First-principles data

Y3TaPd12 (P4/mmm); r²SCAN; density of electronic states g(E) within roughly 0.4 eV on either side of the Fermi level: 0.255 states/eV per atom
Ag3SnSe3 (R-3); r2SCAN+rVV10; density of electronic states g(E) within roughly 0.4 eV on either side of the Fermi level: 0.290 states/eV per atom
Sr2AuZn4Al3 (P-4m2), neutral vacancy on the strontium sublattice (V_Sr), 40-site supercell; HSE; density of electronic states g(E) within roughly 0.4 eV on either side of the Fermi level: 0.346 states/eV per atom
ZrRuRhGa (F-43m), substitutional tungsten on the zirconium site (W_Zr), site fraction 1/8; HSE; density of electronic states g(E) within roughly 0.4 eV on either side of the Fermi level: 0.300 states/eV per atom
TaV2Mn3 (P4/mmm), neutral tantalum antisite on the vanadium site (Ta_V), 24-site supercell; GGA-PBEsol; density of electronic states g(E) within roughly 0.4 eV on either side of the Fermi level: 0.491 states/eV per atom
Rh5Sn7 (I4mm); HSE; density of electronic states g(E) within roughly 0.4 eV on either side of the Fermi level: 0.310 states/eV per atom
HfZr4Zn3 (P4/mmm); r2SCAN+SOC; density of electronic states g(E) within roughly 0.4 eV on either side of the Fermi level: 0.742 states/eV per atom
Zr4CO (Pnc2); r2SCAN+D3(BJ); density of electronic states g(E) within roughly 0.4 eV on either side of the Fermi level: 0.680 states/eV per atom
Nb12Ga6B5C (P-31m); optB88-vdW; density of electronic states g(E) within roughly 0.4 eV on either side of the Fermi level: 0.334 states/eV per atom
Zr6PtSb2 (P31m), substitutional bismuth on the antimony site (Bi_Sb), site fraction 1/12; GGA-PBEsol; density of electronic states g(E) within roughly 0.4 eV on either side of the Fermi level: 0.728 states/eV per atom
BaCa2Mg2In2 (R-3m), substitutional tin on the indium site (Sn_In), site fraction 1/8; r²SCAN; density of electronic states g(E) within roughly 0.4 eV on either side of the Fermi level: 0.449 states/eV per atom
Ta7Mo (P-1), neutral C interstitial, 32-atom cell; HSE; density of electronic states g(E) within roughly 0.4 eV on either side of the Fermi level: 0.841 states/eV per atom